{"compound": "Ca2ZnHgAs2", "space_group": "Cm", "method": "N12", "energy of mixing from CaZnAs and CaHgAs in the C2/m structure [meV/atom]": -11.06}